Calculated properties

Task: estimate the r2SCAN on HSE06 geometries result for Co(Si) in disilicon dinitride oxide (space group Cmc21) (charge -2, spin 3/2, about C1 symmetry, nucleus: Si with 1 O at 1.64 Å and 3 N at 1.64 to 1.74 Å, 2.98 Å from the atom with the most spin) (remark: the isotropic part lacks core polarization).
Answer: isotropic HFCC of ²⁹Si -1.12 MHz and ²⁹Si anisotropic HFCC A_aniso (A∥ = A_iso + 2A_aniso) -0.49 MHz

Q: What does DD-PBE0 on HSE06 geometries give for Si on As's site next to Si on As's site in zinc-blende GaAs (space group F-43m) (charge -1, spin 1/2, about C2v symmetry, nucleus: Si with 4 Ga at 2.38 to 2.44 Å, part of the defect and with the most spin, mean of 2 alike) (remark: probably depends on the cell's size; the isotropic part lacks core polarization)?
A: The isotropic HFCC of ²⁹Si is -8.02 MHz and the ²⁹Si anisotropic HFCC A_aniso (A∥ = A_iso + 2A_aniso) is -16.4 MHz.

Task: estimate the HSE06 hybrid DFT result for Si on Hf's site next to Si on Hf's site in HfZrO4 (space group Pc) (polar orthorhombic phase, Hf and Zr in alternate (001) planes, charge +1, spin 1/2, about C1 symmetry, nucleus: Si with 5 O at 1.68 to 1.81 Å, part of the defect, 1.81 Å from the atom with the most spin) (remark: a lower, rearranged state exists; the isotropic part lacks core polarization).
Answer: isotropic HFCC of ²⁹Si 32.4 MHz and ²⁹Si anisotropic HFCC A_aniso (A∥ = A_iso + 2A_aniso) -0.47 MHz

Task: estimate the r2SCAN on HSE06 geometries result for vanadium (V, which isn't a vacancy) on Si's site next to interstitial F in 4H-SiC (space group P63mc) (4H polytype, charge -1, spin 1/2, on the hexagonal site of Si, about Cs symmetry, nucleus: Si with 4 C at 1.89 to 1.91 Å, 3.11 Å from the atom with the most spin, mean of 2 alike) (remark: the isotropic part lacks core polarization).
Answer: isotropic HFCC of ²⁹Si -6.53 MHz and ²⁹Si anisotropic HFCC A_aniso (A∥ = A_iso + 2A_aniso) -0.83 MHz

Task: estimate the PBEsol on HSE06 geometries result for Re(Si) in quartz (silica) (space group P3221) (charge 0, spin 1/2, about C2 symmetry, nucleus: Si with 4 O at 1.61 to 1.62 Å, 3.11 Å from the atom with the most spin, mean of 2 alike) (remark: the isotropic part lacks core polarization).
Answer: isotropic HFCC of ²⁹Si -24.8 MHz and ²⁹Si anisotropic HFCC A_aniso (A∥ = A_iso + 2A_aniso) -1.94 MHz

Task: estimate the PBEsol on HSE06 geometries result for Au(Si) in zinc-blende SiGe (space group F-43m) (an ordered alloy, charge 0, spin 1/2, about Cs symmetry, nucleus: Si with 4 Ge at 2.38 to 2.41 Å, 2.38 Å from the atom with the most spin, mean of 2 alike) (remark: not the lowest state that a search found; the ground state is unsure; sensitive to the k-mesh; the isotropic part lacks core polarization).
Answer: isotropic HFCC of ²⁹Si -11.9 MHz and ²⁹Si anisotropic HFCC A_aniso (A∥ = A_iso + 2A_aniso) -3.62 MHz

Q: What does PBEsol on HSE06 geometries give for Sb on Si's site next to Te on Si's site in diamond cubic Si (space group Fd-3m) (charge 0, spin 1/2, about C3v symmetry, nucleus: Si with 3 Si at 2.33 to 2.34 Å and 1 Te at 2.57 Å, with the most spin, mean of 3 alike) (remark: the cell is far too small for this state; the isotropic part lacks core polarization)?
A: The isotropic HFCC of ²⁹Si is -7.53 MHz and the ²⁹Si anisotropic HFCC A_aniso (A∥ = A_iso + 2A_aniso) is -7.67 MHz.

Q: What does PBEsol on HSE06 geometries give for Sc(Si) in beta-silicon nitride (charge 0, spin 1/2, about Cs symmetry, nucleus: Si with 4 N at 1.66 to 1.77 Å, 3.61 Å from the atom with the most spin, mean of 2 alike) (remark: the isotropic part lacks core polarization)?
A: The isotropic HFCC of ²⁹Si is 3.48 MHz and the ²⁹Si anisotropic HFCC A_aniso (A∥ = A_iso + 2A_aniso) is -0.21 MHz.